Q: What does ωB97M-V//ωB97X-D3(BJ) give for the gas-phase reaction Ti(N(CH3)2)4 + SiH(NH2)3 → TiH(N(CH3)2)3 + Si(NH2)3(N(CH3)2) (second reactant: a molecular model of a hydride on nitride; surface modeled: silicon nitride) (remark: not checked against measurements)?
A: The Δ‡H at 298 K (singlet PES, referenced to separated reactants) is 52.1 kJ mol⁻¹.

Q: What does ωB97M-V//PBE0-D3(BJ) give for the gas-phase reaction SiHMe(OEt)2 + HF → SiMeF(OEt)2 + H2 (remark: not checked against measurements; the barrier from the reactants' complex may be much higher)?
A: The Δ‡H (one step, 298 K, from separated reactants) is 93.9 kJ mol⁻¹, the GTS − ΣG(separated reactants) at 298 K and 1 bar, one step is 139 kJ mol⁻¹, the GTS − ΣG(separated reactants) at 500 K and 1 bar, one step is 171 kJ mol⁻¹ and the GTS − ΣG(separated reactants) at 700 K and 1 bar, one step is 202 kJ mol⁻¹.

Q: What does rev-vdW-DF2//PBE0-D3(BJ) give for the gas-phase reaction cyclo[C(CH2CH3)(SiH3)CHCHCHCH] → cyclo[CH(CH2CH3)CHCHCHCH] + SiH2 (remark: the same calculation in ωB97M-V missed its lab check on main-group barriers; the saddle lies below the separated products)?
A: The ΔH‡(298 K), single step is 239.7 kJ mol⁻¹.

Task: estimate the PW6B95-D3(BJ)//ωB97X-D3(BJ) result for the gas-phase silylation CuCl + SiHCl3 → Cu(SiCl3) + HCl (remark: not checked against measurements).
Answer: Δ‡H at 298 K (singlet PES, referenced to separated reactants) 79.6 kJ mol⁻¹

Task: estimate the ωB97M(2)//PBE0-D3(BJ) result for the gas-phase reaction Mg(EtCp)2 + H2O → Mg(EtCp)(OH) + EtCpH (remark: not checked against measurements; the saddle lies below the separated products; the barrier from the reactants' complex may be much higher).
Answer: Δ‡H (one step, 298 K, from separated reactants) 18.1 kJ mol⁻¹

Task: estimate the PBE0-D3(BJ) result for the gas-phase reaction TeH(tBu) → Te + isobutane (remark: not checked against measurements; the products need a change of spin).
Answer: one-step activation enthalpy at 298 K 156.1 kJ mol⁻¹ and entropy of activation at 298 K and 1 bar (one step) 0 J/(mol K)

Q: What does PW6B95-D3(BJ)//ωB97X-D3(BJ) give for the metathesis reaction Ga(CH3)3 + SiH2I2 → Ga(CH3)2I + SiH2ICH3 in the gas phase (remark: not checked against measurements)?
A: The Δ‡H at 298 K (singlet PES, referenced to separated reactants) is 78.4 kJ mol⁻¹.

Task: estimate the PW6B95-D3(BJ)//ωB97X-D3(BJ) result for the gas-phase protolysis Rh(C2H4)2(acac) + HCOOH → Rh(C2H4)2(HCOO) + Hacac (Hacac: acetylacetone (enol), acac: acetylacetonate) (remark: the same calculation in ωB97M-V missed its lab check on activation energies; the saddle lies below the separated products).
Answer: Δ‡H at 298 K (singlet PES, referenced to separated reactants) -3.1 kJ mol⁻¹